According to r2SCAN + spin-orbit coupling, positive charge carriers (holes) in tetragonal CdIn₂GeAs₄ (I-42m, No. 121) (remark: The undoped crystal's own electrons and holes change the coefficient by 10 μV/K or more up to 10¹⁸ per cm³ at 300 K, up to 10¹⁹ at 600 K and up to 10¹⁹ at 900 K, and the second set's often at heavier doping and lower temperature too. Those values, of which some even have their sign reversed, hang on the gap, and on giving electrons and holes the same relaxation time. r2SCAN usually makes a gap too narrow. HSE06 gives these bands a gap of 0.44 eV) has a Seebeck coefficient α for a doping density of 1e+18/cm³ at 900 K of -65 uV/K, a Seebeck coefficient α for a doping density of 1e+19/cm³ at 900 K of 124 uV/K, a Seebeck coefficient α for a doping density of 1e+20/cm³ at 900 K of 242 uV/K and a Seebeck coefficient α for a doping density of 1e+21/cm³ at 900 K of 110 uV/K.
According to HSE06 + spin-orbit coupling, positive charge carriers (holes) in hexagonal silicon pyrophosphate (P6₃/m, No. 176) has a Seebeck coefficient α for a doping density of 1e+18/cm³ at 900 K of 831 uV/K, a Seebeck coefficient α for a doping density of 1e+19/cm³ at 900 K of 633 uV/K, a Seebeck coefficient α for a doping density of 1e+20/cm³ at 900 K of 435 uV/K and a Seebeck coefficient α for a doping density of 1e+21/cm³ at 900 K of 237 uV/K.
According to r2SCAN + spin-orbit coupling, positive charge carriers (holes) in tetragonal ZrCuSiAs (P4/nmm, No. 129) (remark: The undoped crystal's own electrons and holes change the coefficient by 10 μV/K or more up to 10²¹ per cm³ at 300 K, up to 10²¹ at 600 K and up to 10²¹ at 900 K, and the second set's often at heavier doping and lower temperature too. Those values, of which some even have their sign reversed, hang on the overlap, and on giving electrons and holes the same relaxation time. r2SCAN can close a real gap. HSE06 gives these bands no gap) has a Seebeck coefficient α for a doping density of 1e+18/cm³ at 900 K of -18 uV/K, a Seebeck coefficient α for a doping density of 1e+19/cm³ at 900 K of -18 uV/K, a Seebeck coefficient α for a doping density of 1e+20/cm³ at 900 K of -18 uV/K and a Seebeck coefficient α for a doping density of 1e+21/cm³ at 900 K of -14 uV/K.
At the HSE06 + spin-orbit coupling level, n-type carriers in orthorhombic Te₂SO₇ (Pmn2₁, No. 31) shows a Seebeck coefficient α for a doping density of 1e+18/cm³ at 900 K of -775 uV/K, a Seebeck coefficient α for a doping density of 1e+19/cm³ at 900 K of -576 uV/K, a Seebeck coefficient α for a doping density of 1e+20/cm³ at 900 K of -378 uV/K and a Seebeck coefficient α for a doping density of 1e+21/cm³ at 900 K of -182 uV/K.
At the r2SCAN + spin-orbit coupling level, n-type carriers in ε-bismuth(III) oxide (Pccn, No. 56) shows a Seebeck coefficient α for a doping density of 1e+18/cm³ at 900 K of -628 uV/K, a Seebeck coefficient α for a doping density of 1e+19/cm³ at 900 K of -431 uV/K, a Seebeck coefficient α for a doping density of 1e+20/cm³ at 900 K of -243 uV/K and a Seebeck coefficient α for a doping density of 1e+21/cm³ at 900 K of -98 uV/K.
At the HSE06 + spin-orbit coupling level, n-type carriers in hexagonal RbCd(CO₃)F (P-6m2, No. 187) shows a Seebeck coefficient α for a doping density of 1e+18/cm³ at 900 K of -530 uV/K, a Seebeck coefficient α for a doping density of 1e+19/cm³ at 900 K of -333 uV/K and a Seebeck coefficient α for a doping density of 1e+20/cm³ at 900 K of -152 uV/K.
At the r2SCAN + spin-orbit coupling level, positive charge carriers (holes) in tetragonal sodium magnesium antimonide NaMgSb (P4/nmm, No. 129) shows a Seebeck coefficient α for a doping density of 1e+18/cm³ at 900 K of 691 uV/K, a Seebeck coefficient α for a doping density of 1e+19/cm³ at 900 K of 497 uV/K, a Seebeck coefficient α for a doping density of 1e+20/cm³ at 900 K of 306 uV/K and a Seebeck coefficient α for a doping density of 1e+21/cm³ at 900 K of 136 uV/K.
According to HSE06 + spin-orbit coupling, n-type carriers in monoclinic potassium fluoroselenite (P2₁/m, No. 11) has a Seebeck coefficient α for a doping density of 1e+18/cm³ at 900 K of -773 uV/K, a Seebeck coefficient α for a doping density of 1e+19/cm³ at 900 K of -575 uV/K, a Seebeck coefficient α for a doping density of 1e+20/cm³ at 900 K of -377 uV/K and a Seebeck coefficient α for a doping density of 1e+21/cm³ at 900 K of -183 uV/K.
At the HSE06 + spin-orbit coupling level, n-type carriers in cubic cadmium(II) oxide (F-43m, No. 216) shows a Seebeck coefficient α for a doping density of 1e+18/cm³ at 900 K of -401 uV/K, a Seebeck coefficient α for a doping density of 1e+19/cm³ at 900 K of -219 uV/K and a Seebeck coefficient α for a doping density of 1e+20/cm³ at 900 K of -82 uV/K.
According to r2SCAN + spin-orbit coupling, positive charge carriers (holes) in orthorhombic rubidium magnesium hydride Rb₂MgH₄ (Pnma, No. 62) has a Seebeck coefficient α for a doping density of 1e+18/cm³ at 900 K of 776 uV/K, a Seebeck coefficient α for a doping density of 1e+19/cm³ at 900 K of 577 uV/K, a Seebeck coefficient α for a doping density of 1e+20/cm³ at 900 K of 379 uV/K and a Seebeck coefficient α for a doping density of 1e+21/cm³ at 900 K of 183 uV/K.
At the HSE06 + spin-orbit coupling level, positive charge carriers (holes) in rhombohedral ScNb₃(PO₄)₆ (R3, No. 146) (remark: The holes are so heavy that they may hop rather than move in bands, which the calculation assumes) shows a Seebeck coefficient α for a doping density of 1e+18/cm³ at 900 K of 827 uV/K, a Seebeck coefficient α for a doping density of 1e+19/cm³ at 900 K of 629 uV/K, a Seebeck coefficient α for a doping density of 1e+20/cm³ at 900 K of 430 uV/K and a Seebeck coefficient α for a doping density of 1e+21/cm³ at 900 K of 230 uV/K.
According to HSE, holes in YAG (Y3Al5O12) (Ia-3d) has a Seebeck coefficient α for a doping density of 1e+18/cm³ at 900 K of 825 uV/K, a Seebeck coefficient α for a doping density of 1e+19/cm³ at 900 K of 626 uV/K, a Seebeck coefficient α for a doping density of 1e+20/cm³ at 900 K of 428 uV/K and a Seebeck coefficient α for a doping density of 1e+21/cm³ at 900 K of 233 uV/K.